First-principles data

Formula; Symmetry; Method; Colour CIELAB (L*); Colour CIELAB (a*); Colour CIELAB (b*); Colour CIELAB (C*)
Hf₂Ag; I4/mmm, tetragonal; r2SCAN; 76; 3; -4; 5
LaAu₃Si; I4mm, tetragonal; r2SCAN; 81; 1; 12; 12
Y₂Pt₃AgSn₄; P4̄m2, tetragonal; r2SCAN; 74; 1; 3; 3
La2MgFeC; P4/mmm; r2SCAN; 78; 0.00; -1; 1
HfAu2; I4/mmm; r2SCAN; 74; -3; -5; 6
Yb₅Ag₃; I4/mcm, tetragonal; r2SCAN; 85; 0.00; 2; 2
SrIr2Sb2; P21/m; r2SCAN; 76; 1; 9; 9
YRh₂P; Cmcm, orthorhombic; r2SCAN; 78; -1; 2; 3
Rb₂Na(CO₃)₂; R3̄m, rhombohedral; r2SCAN; 25; 32; 7; 33
Y₄SnTe₂Se; P2/m, monoclinic; r2SCAN+rVV10; 63; -2; 1; 2
ordered Mg₄In₀.₅Ga₂.₅; I4̄, tetragonal; r2SCAN; 93; 0.00; 1; 1
La₂Pt₆AlGe; C2/m, monoclinic; r2SCAN; 80; 0.00; 3; 3
La₄Rh₂Zn₅; P2/m, monoclinic; r2SCAN; 80; 0.00; 5; 6
LaCuZn; Pmma; r2SCAN; 84; 0.00; 13; 13
Cu3Au2Zn4; C2/m; r2SCAN; 85; 4; 6; 8
Y₄BiSb₂Se; P2/m, monoclinic; r2SCAN+rVV10; 67; -2; 0.00; 2
Ba₂Cu₂In; C2/c, monoclinic; r2SCAN; 81; 1; 13; 13
MgGa₂Sn; P4/mmm, tetragonal; r2SCAN; 94; 1; 1; 2
Ti₂Ga₂Al; Cmc2₁, orthorhombic; r2SCAN; 76; 0.00; 3; 3
Ti₂GaC; R3̄m, rhombohedral; r2SCAN; 77; 0.00; 3; 3
Y₂Ni₃IrGa₄; P4̄m2, tetragonal; r2SCAN; 79; 1; 5; 5
Pt₄B; Ccce, orthorhombic; r2SCAN; 81; -1; 9; 9
TiCoIrGa; F-43m; r2SCAN; 74; -2; -5; 6
TiPt₂Zn₃; C2/m, monoclinic; r2SCAN; 79; -1; 1; 1